First-principles data

| formula | symmetry | method | average distance between W and its 14 nearest neighbours [Å] |
|---|---|---|---|
| MoW3Pt8 | Immm | r2SCAN | 2.871 |